At the GGA-PBE level, the TiTaNbC3 (11-20) surface in P3m1 (7.7 Å thin film) shows a WF of 3.84 eV.

At the GGA-PBE level, a neutral W vacancy (next to 5 S and 1 Te) in a sheet of W3S5Te (27-atom cell, from the pure elements) shows a ΔEf of 5.60 eV.

At the GGA-PBEsol level, Fe2B in I4/mcm shows a length of lattice vector a of 4.984 Å and a c-axis lattice parameter of 4.157 Å. In experiments on it, a = 5.11 Å (body-centered tetragonal).

At the GGA-PBE level, the PdNiSi2 (010) surface in P21/m (5.1 Å thin film) shows a WF of 4.53 eV.

According to GGA-PBEsol, the W2GeSi3 (010) surface in Cmmm (7.9 Å thin film) has a WF of 4.45 eV.

At the GGA-PBE level, Cs3RbIrCuC4 in P3m1 shows a calculated energy gap of 0.89 eV.

At the GGA-PBEsol level, a neutral O vacancy in rhombohedral LaAlO3 in R-3c (40-atom cell, from the pure elements) shows a ΔEf of 6.27 eV.

According to DFT-LDA, C_N (site 1 of 5) in YSc2In2N5 in Imm2 (1-in-15 replacement) (remark: doubtful: the moment doesn't fit the electron count, so bands are partly filled on this k-mesh) has a calculated largest spacing between adjacent energy levels near the Fermi level of 0.660 eV and a calculated gap between the highest occupied and lowest unoccupied levels of 0.000 eV.